Simulation summary

| compound | symmetry | functional | volume per atom [Å³/atom] |
|---|---|---|---|
| ScInAlN3 | P3m1 | DFT (r2SCAN) | 10.8 |